ZrHf2O [Cc, #9] | r²SCAN | density of states within about 0.2 eV of the Fermi level 0.304 states/eV per atom | shear modulus (Hill average) 78.24 GPa | Young's modulus (Hill average) 200.3 GPa | Poisson's ratio (Hill average) 0.280 | longitudinal speed of sound in a polycrystal 4.811 km/s | transverse speed of sound in a polycrystal 2.660 km/s
MnCrP2 [P63/mmc], on the lattice of MnWP2 | HSE | net magnetic moment 1.75 μB/atom
SbGaCl6 [R-3, #148] | DD-r2SCANH | computed smallest direct gap 3.714 eV
TlAu4Ca5 [P4/mmm, #123] | SevenNet-0 (machine-learned potential) | volume 25.3 Å³/atom
AuCuTl2I6 [I4/mmm, #139] | PET-OMAD-S (machine-learned potential) | formation energy -0.37 eV/atom
C10H2CuF12O4 [P-1, #2] | r2SCAN+D3(BJ) | largest spin moment on one atom 0.660 μB
Sn2Rh [Cmce, #64], uniaxial [100] strain of +2% | r²SCAN | longest distance from Rh to its first shell of neighbours 2.955 Å | mean transverse strain -0.504 %
NbIr [P4/mmm], +2% uniaxial strain along [001] | GGA-PBEsol | reflectance at 589 nm 56.59 % | refractive index at 193 nm 1.136 | extinction coefficient at 193 nm 2.567
Cl (chlorine) [Cmce, #64], P = 3 GPa | HSE06+D3 | computed smallest direct gap 4.258 eV | hole mass (harmonic mean over directions) 1.263 m_e
Al4MgSr [P6/mmm, #191] | GGA-PBEsol | lowest optical phonon at the zone centre (negative if imaginary) 106.3 cm⁻¹
Cr4ScC4 [I4/m, #87] | PBEsol+DMFT | largest lasting moment of a d shell in the paramagnet 0.235 μB | largest instantaneous moment of a d shell 1.860 μB | mass enhancement of the quasiparticles 1.243
Mn2YbGe2 [I4/mmm, #139], (001) plane strained biaxially by +1.6% | r²SCAN (remark: not the ground state; 4f moments left out) | net magnetic moment 1.54 μB/atom